First-principles data

At the LDA level, CoFe$_{2}$Ni in P4/mmm shows an a-axis length of 2.414 angstrom, a length of lattice vector c of 6.888 angstrom, a ρ of 9.489 g/cm3, an average distance from each atom to its closest neighbor of 2.404 angstrom and a smallest interatomic separation of 2.400 angstrom.
According to PBEsol, CGe$_{2}$Si$_{3}$ in Imm2 (at a (001) biaxial strain of +1.6%, indices referred to the ordered structure's axes) has an a-axis length of 3.657 angstrom, a lattice parameter b of 11.12 angstrom and a length of lattice vector c of 5.094 angstrom.
According to PBE, Mg4Sn3SiN8 in P3m1 has a formation enthalpy of -0.36 eV/atom.
According to PBE, Al$_{6}$CaO$_{13}$Sr$_{3}$ in R3m (remark: doubtful: it includes the strain energy of another functional's geometry) has an alloy formation enthalpy from the I-43m parent compounds Ca$_{4}$Al$_{6}$O$_{13}$ and Sr$_{4}$Al$_{6}$O$_{13}$ of 3.360 meV/atom.